We ran transition-state theory on r2SCAN+rVV10 on the reaction Si2H6(g) → Si2H5* + H* (dissociative adsorption) at the two atoms of one dimer (bare Si and bare Si) on clean Si(001)-(2×1) surface with a nearby Ga atom in the nearest equivalent top site without a bond to the reaction site (surface cell area 2.36 nm²) (remark: this method missed its lab check on barriers) and found that its log10 of the rate of crossing the barrier in s⁻¹ (from the gas at 1 Torr, per free site, 400 °C) is 3.7, its log10 of the rate of crossing the barrier in s⁻¹ (from the gas at 1 Torr, per free site, 600 °C) is 3.2, its log10 of the rate of crossing the barrier in s⁻¹ (from the gas at 1 Torr, per free site, 800 °C) is 2.8, its log10 of the rate of crossing the barrier in s⁻¹ (from the gas at 1 Torr, per free site, 1000 °C) is 2.7, its log10 of the rate constant of crossing the barrier in s⁻¹ (from the adsorbed state, 400 °C) is 10.3 and its log10 of the rate constant of crossing the barrier in s⁻¹ (from the adsorbed state, 600 °C) is 10.5.
When the gas-phase dissociative electron attachment e⁻ + Ir(CO)(CNMe) → Ir(CO) + CNMe⁻ (as loosely held pieces) (CNMe: methyl isocyanide) is calculated with ωB97M-V//ωB97X-D3(BJ) (remark: not checked against measurements), the thermochemical threshold energy at 0 K is 2.50 eV.